compound  symmetry  method  result
Cd3ZnHgSeTe4  C222  r2SCAN meta-GGA  mean separation ⟨d⟩ between zinc and its 4 closest neighbors 2.660 angstrom
Mg3Zn2HgO6  C2  DFT (PBEsol)  mean separation ⟨d⟩ between zinc and its 4 closest neighbors 1.974 angstrom; mean separation ⟨d⟩ between mercury and its 4 closest neighbors 2.240 angstrom
ordered Mg2.5Zn0.5Ga0.5Al1.5O6  Cm  DFT (PBE)  mean separation ⟨d⟩ between zinc and its 4 closest neighbors 1.977 angstrom; mean separation ⟨d⟩ between magnesium and its 4 closest neighbors 1.962 angstrom
ordered Hg0.75Mg0.125Zn0.125S0.75Se0.25  Cm  r2SCAN meta-GGA  mean separation ⟨d⟩ between zinc and its 4 closest neighbors 2.411 angstrom; mean separation ⟨d⟩ between magnesium and its 4 closest neighbors 2.504 angstrom
Zn6S2Se3Te  Pm  r2SCAN meta-GGA  mean separation ⟨d⟩ between zinc and its 4 closest neighbors 2.449 angstrom
Zn4Hg5S3Te6  P1  r2SCAN meta-GGA  mean separation ⟨d⟩ between zinc and its 4 closest neighbors 2.577 angstrom
K2Zn2O3  P21/c  DFT (PBEsol)  mean separation ⟨d⟩ between zinc and its 4 closest neighbors 2.003 angstrom
Zn3CdP8  C222  DFT (PBEsol)  mean separation ⟨d⟩ between zinc and its 4 closest neighbors 2.428 angstrom
ordered Mg0.2Zn0.2Cd0.6O  Cm  DFT (PBEsol)  mean separation ⟨d⟩ between zinc and its 4 closest neighbors 1.982 angstrom; mean separation ⟨d⟩ between cadmium and its 4 closest neighbors 2.184 angstrom
ordered Mg0.5Zn0.5Ge0.5Si0.5N2  P1  DFT (PBE)  mean separation ⟨d⟩ between zinc and its 4 closest neighbors 2.077 angstrom